Simulation summary

[PBEsol on HSE06 geometries] InGaZnO4 in P2/m, Rh on Ga's site, Ga and Zn ordered in rows, charge +1, spin 1/2, about Cs symmetry, nucleus: O with 1 Rh at 1.86 Å and 2 Zn at 2.06 Å, 1.86 Å from the atom with the most spin: isotropic hyperfine parameter a for ¹⁷O = -6.69 MHz, axial component of the ¹⁷O hyperfine tensor, (A∥ − A_iso)/2 = -21.9 MHz, ¹⁷O quadrupole coupling constant = -8.09 MHz, net unpaired spin inside the atomic Voronoi polyhedron = 0.127 electrons
[HSE06-D3(BJ)//r²SCAN+rVV10] amorphous SiO2 with 4.1 OH per nm², reaction [C4H7O2]* + HfCp(NMe2)3 → NMe2* + [C4H7O2]Hf(C5H5)(NMe2)2 (HfCp(NMe2)3 = (cyclopentadienyl)tris(dimethylamido)hafnium) at a full inhibitor layer of butanoic acid (bound by nPrCOOH + OH* → C4H7O2* + H2O; 3.4 per nm²), 1.45 nm² cell (remark: not checked against measurements; one patch of a glass that a learned potential made; the slab has a lower form): energy of the adsorbed products relative to the separated reactants = -1.21 eV, reaction energy between isolated reactants and isolated products = -0.38 eV
[optB88-vdW//rev-vdW-DF2] the reaction SiClCH3* → SiCH3* + Cl* on Si-terminated CoSi2(111) (remark: the same calculation in rev-vdW-DF2 missed its lab check): activation energy from the adsorbed reactant = 0.72 eV
[HSE06 ΔSCF on r²SCAN+rVV10 geometries] hydroxyl-covered wurtzite-type ZnO(0001) bearing 5.6 bridge-bonded OH groups per square nanometer, O atom (in C5H7O2; bonded to C, and to Zn of the surface; one of 2 alike) of reacted acetylacetone (enol) (split into C5H7O2 (on Zn) and H (on O)), at a coverage of 0.92/nm² (remark: the slab has an unscreened polarization field; the slab's own field lowers the top's lines by roughly 0.2 eV against the substrate's; other products may be lower): O 1s BE (vs. E_vac of the adsorbate-free surface, one-point calibration to experiment) = 534.91 eV, E_B(O 1s) − E_B(substrate O 1s) = 1.80 eV
[harmonic transition-state theory on optB88-vdW//rev-vdW-DF2] reaction tmm* + O* → CH2C(CH)CH2* + OH* on Ru(10-15), tmm: trimethylenemethane (remark: the same calculation in rev-vdW-DF2 missed its lab check on barriers): log10 of the forward rate coefficient in s⁻¹ per surface site at 200 °C, for unit coverages of the reactants = -3.8, log10 of the forward rate coefficient in s⁻¹ per surface site at 300 °C, for unit coverages of the reactants = -0.8, log10 of the forward rate coefficient in s⁻¹ per surface site at 400 °C, for unit coverages of the reactants = 1.3, lg(k_rev/s⁻¹) at 300 °C, site-normalised, unit coverages = 0.2
[optB86b-vdW] heterobilayer with MoSe2 on top of polar CuBiP2Se6, 2×2/1×1 interface, polar sheet strained to commensurability, its P toward MoSe2, Cu-side contact (remark: not checked against measurements): valence band maximum with respect to the top-surface vacuum level = -5.487 eV, conduction-band minimum (CBM) measured from the upper-surface vacuum level = -4.322 eV
[rev-vdW-DF2//r²SCAN+rVV10] defective α-AlF3(01-12) surface with one AlF3 added as an ad-unit, reaction Al(acac)2* + F* + Sn(acac)2(g) → Al(acac)3* + SnF(acac)(g) at the added Al atom (originally bonded to 5 F), 1.92 nm² surface cell (remark: not checked against measurements; a state may be metastable; crowded by its periodic images): energy of reaction for ligand uptake = -0.22 eV
[rev-vdW-DF2] hydrogen-terminated Si(001) 2×1 surface, band of the Ge-B stretch of BH2 bonded to two Ge (mixed with the skeletal bend at Ge bonded to B, Ge and two Si; the lower in wavenumber of 2 such; one mode per cell) at the reacting site after the step BH3(g) + H* → BH2* + H2(g) (at a surface Ge atom next to Ge), cell area 2.4 nm² (remark: the product may have lower forms): mean length of the bonds involved in the stretch = 2.203 angstrom